DFT results

[r2SCAN] Fe2PtNi(100) surface (I-4m2), film thickness 7.3 Å: computed bandgap = 0.00 eV
[MS-PBEl] Zr4AuSnC2 (P-6m2): mean density of states in a window of roughly ±0.4 eV centred on E_F = 0.511 states/eV per atom
[HSE06] ordered AlP0.25As0.75 (Pm), V_Al× center (site 3 of 4), 32-site supercell, all Δμ = 0 relative to the elemental phases: formation energy E_f = 4.99 eV
[optB88-vdW] Mg4Zn3(0001) surface (P6_3/m), film thickness 6.9 Å (remark: doubtful): work function = 3.46 eV